First-principles data

crystal; space group; system; method; formation enthalpy [eV]
NaTlO2; R-3m; neutral Cu interstitial, 28-atom cell, from the pure elements; MACE-MPA-0 (machine-learned potential); 1.74